DFT results

r²SCAN+rVV10 gives Na₅WSbSe₈(511) surface (space group Fdd2) (remark: perhaps lowered by a distortion) a surface energy of 0.30 J/m².
r²SCAN gives HfCo₂B₂ (space group I4/mmm) a volume of 10.0 Å³ per atom.
r²SCAN gives Hf5Ge3B (space group P63/mcm) a shear modulus of 102 GPa and a Young's modulus of 249 GPa.
RPBE gives Ag2AuGe (space group Pmmn) (remark: on (100)) a potential of zero charge in RPBE of -0.28 V and a double layer's capacitance in RPBE of 15.5 μF/cm².
HSE06 predicts that Ag4SnGe3P4H12I8Br4 (space group P1) has a complexity factor of the holes in HSE06 of 1.2, a hole mass in HSE06, in the lightest direction of 0.53 mₑ, a hole mass in HSE06, in the heaviest direction of 2.52 mₑ, a least vertical distance from the holes' band to the next, near its edge, in HSE06 of 0.15 eV, an assured complexity factor of the holes in HSE06 of 1.2 and an assured density-of-states mass of the holes in HSE06 of 0.92 mₑ.
r²SCAN+rVV10 predicts that the (001) surface of Ni7Ga16SeS32 (space group C2/m) has a surface energy of 0.13 J/m².
r²SCAN predicts that LiNiSi (space group P4/nmm) has a formation energy of -0.36 eV per atom.
r²SCAN gives Ni₅SnSi (space group P4/mmm) a formation energy of -0.27 eV per atom.
r²SCAN predicts that KHf₂Sb₂O (space group P4/mbm) has a volume of 26.1 Å³ per atom.
r²SCAN predicts that the (20-1) surface of Ta2Au6Al (space group C2/m) has a work function of 5.02 eV.
HSE06 predicts that AcSeF (space group P4/nmm) has a formation energy of -3.27 eV per atom.
r²SCAN predicts that Be₂GeSiBN₅ (space group C2) has a calculated band gap of 3.91 eV.